1. monoclinic Al$_4$AsP$_3$ (010) (#8), slab thickness = 9.8 Å: PBE0@PBE computed electronic band gap 2.24 eV